Simulation summary

When rock salt magnesium monosulfide is calculated with DFT-PBEsol, the mean electronic dielectric constant ε∞ is 5.479, the orientationally averaged refractive index in the long-wavelength limit is 2.341 and the optical anisotropy Δn (ne − no) is 0.000. In the lab, MgS (Fm-3m) shows an electronic permittivity of 5.11 (rock-salt) and a refractive index of 2.271 (B1, at 589 nm).